Computed values

Task: estimate the a collision-limit estimate on ωB97M(2)//PBE0-D3(BJ) result for the gas-phase reaction SbMe2Et → SbMe2 + Et (remark: not checked against measurements).
Answer: upper-limit estimate of log10(k∞ / s⁻¹) at T = 200 °C -7.3, upper-limit estimate of log10(k∞ / s⁻¹) at T = 300 °C -2.7 and upper-limit estimate of log10(k∞ / s⁻¹) at T = 400 °C 0.6

Task: estimate the PBEsol result for an unsupported 1.11-nm-thick nanosheet with (110) faces, made of platinum (Fm3̄m) (8 atomic layers thick, [001] transport direction, T = 300 K) (remark: not checked against measurements).
Answer: ballistic conductance per unit width at E − EF = -0.2 eV 23.6 G₀/nm, ballistic conductance per unit width at E − EF = -0.1 eV 25.4 G₀/nm, ballistic conductance per unit width at E − EF = +0.1 eV 20.3 G₀/nm and ballistic conductance per unit width at E − EF = +0.2 eV 16.7 G₀/nm

Q: What does HSE06 give for H in an interstitial position (Hᵢ) in hafnium orthosilicate (I4₁/amd) (charge 0, spin 1/2, about C2 symmetry, nucleus: O with 1 Si at 1.64 Å and 2 Hf at 2.12 to 2.29 Å, 1.92 Å from the atom with the most spin, mean of 2 alike) (remark: this charge is never the stable one)?
A: The ¹⁷O HFC principal value Aii (lowest in magnitude) is -32.7 MHz, the ¹⁷O principal hyperfine coupling constant (middle by magnitude) is -33.4 MHz, the principal component of A(¹⁷O) with the largest absolute value is -92.7 MHz and the core-polarization contribution to the ¹⁷O isotropic hyperfine coupling constant is 16.0 MHz.

Task: estimate the r2SCAN+rVV10//rev-vdW-DF2 result for the reaction AlCpCl* → Al(Cp)* + Cl* on Al-terminated Al3Ti(110) (remark: the same calculation in rev-vdW-DF2 missed its lab check).
Answer: transition-state energy relative to the adsorbed reactant 0.26 eV

Q: What does r2SCAN+SOC give for Ta₅Sb₄ (I4/m) (cell and coordinates from the r²SCAN meta-GGA)?
A: The Sharvin conductance per unit area through the (001) plane is 0.287 ×10¹⁵ S/m², the Sharvin conductance per unit area through the (100) plane is 0.228 ×10¹⁵ S/m², the Sharvin conductance per unit area through the (110) plane is 0.214 ×10¹⁵ S/m², the Sharvin conductance per unit area through the (101) plane is 0.281 ×10¹⁵ S/m² and the Sharvin conductance per unit area through the (111) plane is 0.275 ×10¹⁵ S/m².

Q: What does r²SCAN give for a H–vacancy defect pair (Hᵢ–V_Hf) in ordered Hf₀.₅Zr₀.₅O₂ (Pc) (polar orthorhombic phase, Hf and Zr in alternate (001) planes, charge -1, atom: O with 1 O at 1.48 Å, 1 Hf at 2.13 Å and 2 Zr at 2.26 to 2.76 Å, 2.1 Å from the defect)?
A: The ground-state partial charge on oxygen from Bader analysis is -0.77 e and the change in O Bader charge relative to the perfect crystal is 0.55 e.

Task: estimate the r2SCAN-D4//ωB97X-D3(BJ) result for the protolytic elimination of HF from ZrF₄ + N₂H₄ to form Zr(NH₂NH)F₃ in the gas phase (remark: the same calculation in ωB97M-V missed its lab check on transition metals' reaction enthalpies).
Answer: molar reaction enthalpy ΔrH at T = 298 K 63.2 kJ/mol

Q: What does r²SCAN give for an O atom (bonded to 1 In, 1 Ga and 2 Zn; 2.81 Å from the defect) at interstitial H (charge -1; as H on metal; nearest metals Zn at 1.7 Å, In at 1.8 Å, Zn at 2.6 Å, Zn at 3.1 Å and Ga at 3.2 Å) in amorphous mixed oxide of indium, gallium and zinc in the atomic proportions 5:1:3 (remark: not checked against measurements; a learned potential made the glass; usually not the lowest form at this charge; without the cell's charged background, about 0.2 eV higher per unit of positive charge; with the core hole its sign may differ)?
A: The initial-state O 1s binding energy relative to the average for oxygen in the defect-free film is -0.13 eV and the O 1s binding energy shift in the initial-state approximation, relative to the same atom without the defect is 0.09 eV.